First-principles data

Crystal  Space group  Theory  Reflectance (450 nm) [%]  Reflectance (550 nm) [%]  Reflectance (633 nm) [%]  Reflectance (650 nm) [%]
tetragonal LaNi₂Ge₂ (lanthanum nickel germanide)  P4/nmm, No. 129  r²SCAN  38  46  45  46